According to r²SCAN, Zr2NiRu [Pmc2_1] has a volume of 17.3 Å³ per atom.